Calculated properties

Calculations on tetragonal chromium antimonate [#119] with r²SCAN+U yield an electron density-of-states effective mass of 1.3 m₀, an effective conduction band density of states (300 K) of 3.8e+19 cm^-3, an E(next same-spin CB) − E(lowest CB) of 0.01 eV, a hole effective mass of 3.4 m₀, a mh* (DOS) of 3.9 m₀ and an effective valence band density of states (300 K) of 1.9e+20 cm^-3.
With r²SCAN+rVV10, we obtain for orthorhombic SiCl3F [#62] an electron density-of-states effective mass of 0.60 m₀, an effective conduction band density of states (300 K) of 1.2e+19 cm^-3, a CB1–CB2 separation of 0.59 eV, a hole effective mass of 6.6 m₀, a mh* (DOS) of 9.9 m₀ and an effective valence band density of states (300 K) of 7.8e+20 cm^-3.
With DFT (r2SCAN), we obtain for trigonal TcNaCsF6 [#163] an electron density-of-states effective mass of 25 m₀, an effective conduction band density of states (300 K) of 3.2e+21 cm^-3, an E(next same-spin CB) − E(lowest CB) of 0.00 eV, an energy offset to the CBM of the other spin channel of 1.36 eV, a mh* (DOS) of 25 m₀ and an effective valence band density of states (300 K) of 3.1e+21 cm^-3.
Calculations on monoclinic Ta2FeMg2O8 [#15] with r²SCAN+U yield an electron density-of-states effective mass of 3.3 m₀, an effective conduction band density of states (300 K) of 1.5e+20 cm^-3, an E(next same-spin CB) − E(lowest CB) of 0.00 eV, an energy offset to the CBM of the other spin channel of 0.27 eV, a mh* (DOS) of 15 m₀ and an effective valence band density of states (300 K) of 1.5e+21 cm^-3.
With r²SCAN+rVV10, we obtain for monoclinic C13H12ClN3O3 [#9] an electron density-of-states effective mass of 8.9 m₀, an effective conduction band density of states (300 K) of 6.6e+20 cm^-3, a CB1–CB2 separation of 0.00 eV, a hole effective mass of 3.9 m₀, a mh* (DOS) of 7.7 m₀ and an effective valence band density of states (300 K) of 5.4e+20 cm^-3.
With DFT (r2SCAN), we obtain for orthorhombic RhPTe [#29] an electron density-of-states effective mass of 1.6 m₀, an effective conduction band density of states (300 K) of 5e+19 cm^-3, a CB1–CB2 separation of 0.12 eV, a hole effective mass of 0.36 m₀, a mh* (DOS) of 0.96 m₀ and an effective valence band density of states (300 K) of 2.4e+19 cm^-3.
With r²SCAN+rVV10, we obtain for tetragonal Ba2HI2F [#115] an electron density-of-states effective mass of 0.58 m₀, an effective conduction band density of states (300 K) of 1.1e+19 cm^-3, a CB1–CB2 separation of 0.72 eV, a hole effective mass of 1.8 m₀, a mh* (DOS) of 3.6 m₀ and an effective valence band density of states (300 K) of 1.7e+20 cm^-3.
With DFT (r2SCAN), we obtain for Li3PO4 [Pnma] an electron density-of-states effective mass of 0.63 m₀, an effective conduction band density of states (300 K) of 1.3e+19 cm^-3, a CB1–CB2 separation of 1.08 eV, a hole effective mass of 7.2 m₀, a mh* (DOS) of 17 m₀ and an effective valence band density of states (300 K) of 1.7e+21 cm^-3.
Calculations on triclinic Y3Sr2Ba4Sb3O18 [#1] with DFT (r2SCAN) yield an electron density-of-states effective mass of 0.45 m₀, an effective conduction band density of states (300 K) of 7.6e+18 cm^-3, a CB1–CB2 separation of 0.23 eV, a hole effective mass of 2.8 m₀, a mh* (DOS) of 8.6 m₀ and an effective valence band density of states (300 K) of 6.3e+20 cm^-3.
With DFT (r2SCAN), we obtain for orthorhombic NiSrC2 [#38] an electron density-of-states effective mass of 2.0 m₀, an effective conduction band density of states (300 K) of 7.3e+19 cm^-3, a CB1–CB2 separation of 2.86 eV, a hole effective mass of 1.5 m₀, a mh* (DOS) of 2.9 m₀ and an effective valence band density of states (300 K) of 1.3e+20 cm^-3.
With r²SCAN+rVV10, we obtain for orthorhombic AlTlRb2Sb2 [#72] an electron density-of-states effective mass of 1.5 m₀, an effective conduction band density of states (300 K) of 4.7e+19 cm^-3, a CB1–CB2 separation of 0.00 eV, a hole effective mass of 0.70 m₀, a mh* (DOS) of 2.0 m₀ and an effective valence band density of states (300 K) of 7.2e+19 cm^-3.
With r²SCAN+rVV10, we obtain for Rb2La2PaSe6 [C2/m] an electron density-of-states effective mass of 4.9 m₀, an effective conduction band density of states (300 K) of 2.7e+20 cm^-3, an E(next same-spin CB) − E(lowest CB) of 0.00 eV, an energy offset to the CBM of the other spin channel of 0.12 eV, a mh* (DOS) of 13 m₀ and an effective valence band density of states (300 K) of 1.2e+21 cm^-3.